Crystal; Theory; Remark; log10 of the high-pressure-limit unimolecular rate constant k∞ in s⁻¹ at 200 °C; log10 of the high-pressure-limit unimolecular rate constant k∞ in s⁻¹ at 300 °C; log10 of the high-pressure-limit unimolecular rate constant k∞ in s⁻¹ at 400 °C
gas-phase reaction In(vinyl)3 → InH(vinyl)2 + C2H2; transition-state theory on r2SCAN-D4//PBE0-D3(BJ); not checked against measurements; -9.0; -4.8; -1.9